Computed values

r²SCAN+rVV10 run on orthorhombic PNF2(100) surface (Cmc2_1) finished: surface energy = 0.11 J m⁻²
DFT-r2SCAN run on tetragonal FeNi3(111) surface (I4/mmm) finished: surface energy = 2.46 J m⁻²
r²SCAN+rVV10 run on tetragonal Cs2MgTe2(113) surface (P-4m2) finished: surface energy = 0.23 J m⁻²
DFT-r2SCAN run on K4HgCdAsP (R3m), (0001) surface finished: surface energy = 0.20 J m⁻²
DFT-r2SCAN run on Au (Fm-3m), (110) surface finished: surface energy = 1.00 J m⁻²; vs experimental value: Au (Fm-3m): mean surface energy = 1.37 J/m² (in ultra high vacuum or helium)
DFT-r2SCAN run on SrF2 (P-62m), (11-20) surface finished: surface energy = 0.68 J m⁻²; vs experimental value: SrF2 (fluorite, Fm-3m): surface energy = 0.42 J/m² (controlled cleavage)
DFT-r2SCAN run on MnCo3 (Fm-3m), (100) surface finished: surface energy = 2.46 J m⁻²
DFT-r2SCAN run on hexagonal Y6CrTe2(10-10) surface (P-62m) finished: surface energy = 0.71 J m⁻²
DFT-r2SCAN run on Ni3Pd11Sb2 (Pmmn), (100) surface finished: surface energy = 1.51 J m⁻²
DFT-r2SCAN run on tetragonal Cr2TiNb16VO14(001) surface (P4/mmm) finished: surface energy = 1.24 J m⁻²
r²SCAN+U run on monoclinic CaZn3Fe8O16(010) surface (C2) finished: surface energy = 1.10 J m⁻²
DFT-r2SCAN run on orthorhombic (H3O)LiSO4(001) surface (Pna2_1) finished: surface energy = 0.33 J m⁻²
DFT-r2SCAN run on orthorhombic CaMoO3(100) surface (Pnma) finished: surface energy = 1.45 J m⁻²
r²SCAN+rVV10 run on triclinic Cs10MoAs14O3SI2(100) surface (P1) (remark: perhaps lowered by a distortion) finished: surface energy = 0.22 J m⁻²
r²SCAN+rVV10 run on Tl9BiTe6 (I4/m), (110) surface finished: surface energy = 0.31 J m⁻²
r²SCAN+rVV10 run on Ni4Pd (I4/mmm), (001) surface finished: surface energy = 2.36 J m⁻²